Simulation summary

| Compound | Space group | Case | Theory | Remark | Result |
|---|---|---|---|---|---|
| Rh | Fm-3m | B trapped at a vacancy, B next to 5 Rh | DFT-r2SCAN | - | smallest ħω of the three localized B modes in a rigid host lattice 33 meV; intermediate ħω of the three localized B modes in a rigid host lattice 68 meV; energy of the highest of the three local vibrational modes of B in a frozen host lattice 68 meV |
| NiSi | Pnma | B trapped at a vacancy of Si, B next to 6 Ni and 2 Si | DFT-r2SCAN | - | smallest ħω of the three localized B modes in a rigid host lattice 31 meV; intermediate ħω of the three localized B modes in a rigid host lattice 39 meV; energy of the highest of the three local vibrational modes of B in a frozen host lattice 57 meV |
| TaN (tantalum(III) nitride) | P-6m2 | interstitial B diffusion, at the rate-limiting saddle point for three-dimensional migration, B adjacent to 1 N and 2 Ta, while at equilibrium B replaces one N and pushes it off its site | DFT-r2SCAN | - | ħω of B (softer of two modes perpendicular to the path, fixed host) 89 meV; higher B vibrational frequency ħω normal to the jump path in a rigid host lattice 150 meV |
| CuAl2 | I4/mcm | B migration by the interstitial mechanism, at the highest saddle for diffusion in three dimensions, B next to 2 Al and 2 Cu | DFT-r2SCAN | - | ħω of B (softer of two modes perpendicular to the path, fixed host) 62 meV; higher B vibrational frequency ħω normal to the jump path in a rigid host lattice 90 meV |
| AlOs | Pm-3m | interstitial B diffusion, B surrounded by 4 Os and 1 Al at the rate-determining saddle point for three-dimensional diffusion | DFT-r2SCAN | - | ħω of B (softer of two modes perpendicular to the path, fixed host) 50 meV; higher B vibrational frequency ħω normal to the jump path in a rigid host lattice 131 meV |
| TiAl3 | I4/mmm | B trapped at a vacancy of Ti, B next to 5 Al and 3 Ti, host Al displaced off the lattice sites | DFT-r2SCAN | - | smallest ħω of the three localized B modes in a rigid host lattice 14 meV; intermediate ħω of the three localized B modes in a rigid host lattice 32 meV; energy of the highest of the three local vibrational modes of B in a frozen host lattice 78 meV |
| RhAl (rhodium aluminide) | Pm-3m | B interstitial (B_i), most stable position, B coordination: 2 Rh + 4 Al | DFT-r2SCAN | - | smallest ħω of the three localized B modes in a rigid host lattice 61 meV; intermediate ħω of the three localized B modes in a rigid host lattice 61 meV; energy of the highest of the three local vibrational modes of B in a frozen host lattice 126 meV |
| Al3Sc (scandium trialuminide) | Pm-3m | B bound to the Sc vacancy, B adjacent to 4 Al and 1 Sc | DFT-r2SCAN | - | smallest ħω of the three localized B modes in a rigid host lattice 34 meV; intermediate ħω of the three localized B modes in a rigid host lattice 78 meV; energy of the highest of the three local vibrational modes of B in a frozen host lattice 78 meV |
| AlTi2C | P6_3/mmc | B bound to the Al vacancy, B adjacent to 4 Al and 4 Ti | DFT-r2SCAN | - | smallest ħω of the three localized B modes in a rigid host lattice 25 meV; intermediate ħω of the three localized B modes in a rigid host lattice 25 meV; energy of the highest of the three local vibrational modes of B in a frozen host lattice 30 meV |
| CoAl (cobalt monoaluminide) | Pm-3m | B bound to the Al vacancy, B adjacent to 8 Co and 6 Al | DFT-r2SCAN | run without spin, though r2SCAN would give the crystal moments | smallest ħω of the three localized B modes in a rigid host lattice 24 meV; intermediate ħω of the three localized B modes in a rigid host lattice 24 meV; energy of the highest of the three local vibrational modes of B in a frozen host lattice 24 meV |
| RuSi (ruthenium monosilicide) | Pm-3m | interstitial B diffusion, B surrounded by 3 Si and 2 Ru at the rate-determining saddle point for three-dimensional diffusion | DFT-r2SCAN | - | ħω of B (softer of two modes perpendicular to the path, fixed host) 88 meV; higher B vibrational frequency ħω normal to the jump path in a rigid host lattice 106 meV |
| RuAl (ruthenium monoaluminide) | Pm-3m | B interstitial (B_i), most stable position, B coordination: 2 Al + 4 Ru | DFT-r2SCAN | - | smallest ħω of the three localized B modes in a rigid host lattice 74 meV; intermediate ħω of the three localized B modes in a rigid host lattice 74 meV; energy of the highest of the three local vibrational modes of B in a frozen host lattice 112 meV |
| Co | P63/mmc | interstitial B, ferromagnetic, most stable site, B next to 6 Co | RPBE | - | smallest ħω of the three localized B modes in a rigid host lattice 80 meV; intermediate ħω of the three localized B modes in a rigid host lattice 80 meV; energy of the highest of the three local vibrational modes of B in a frozen host lattice 84 meV |